With r2SCAN+rVV10, we obtain for a shorted capacitor of tetragonal (P4mm) KNbO3 (001) between Ag(001) electrodes (16 cation planes thick, ending in NbO2 below and KO above, fcc Ag strained to fit the film, abrupt single-domain model, polarized toward the top interface) (remark: not checked against measurements; carriers spilled into the film in r2SCAN+rVV10, so barriers and fields reflect a pinned band edge, not the interface) an out-of-plane polarization of the mid-film structure, evaluated at zero field of 45.7 μC/cm². Calculations on a short-circuited Mo(110)/Hf0.5Zr0.5O2(001)/Mo(110) capacitor with a polar Pca2_1 film (8 cation planes thick, ordered alloy, bcc Mo strained to fit the film, abrupt single-domain model, polarization counted from cubic fluorite, with Ta in place of all the outermost cations and 1/2 O added for each outermost cation at its top interface, polarized toward the top interface) with r2SCAN+rVV10 (remark: not checked against measurements) yield a zero-field out-of-plane polarisation of the structure at the film centre, referenced to the cubic fluorite phase of 52.4 μC/cm², an electric flux density at the center of the film of 51.4 μC/cm², an out-of-plane strain at the film center relative to bulk with the same in-plane lattice parameters of 0.0 % and an average out-of-plane polar displacement of cations relative to anions in the bulk of 0.29 Å. Calculations on an MFM capacitor of tetragonal (P4mm) PbTiO3 (001) with its Rh-terminated RhAl(001) top and bottom electrodes shorted (17 cation-containing layers, PbO facing the electrodes, RhAl of CsCl type strained into registry with the film, atomically abrupt, monodomain) with r2SCAN+rVV10 (remark: not checked against measurements; the electrode is strained by up to 7.8%) yield an out-of-plane polarization of the mid-film structure, evaluated at zero field of 89.3 μC/cm², an electric flux density at the center of the film of 88.8 μC/cm² and an out-of-plane strain at the film center relative to bulk with the same in-plane lattice parameters of -0.3 %. Calculations on an MFM capacitor of tetragonal (P4mm) PbTiO3 (001) with its Ir-terminated IrAl(001) top and bottom electrodes shorted (17 cation-containing layers, PbO facing the electrodes, IrAl of CsCl type strained into registry with the film, atomically abrupt, monodomain) with r2SCAN+rVV10 (remark: not checked against measurements; the electrode is strained by up to 8.3%) yield an out-of-plane polarization of the mid-film structure, evaluated at zero field of 92.1 μC/cm² and an out-of-plane strain at the film center relative to bulk with the same in-plane lattice parameters of 0.2 %.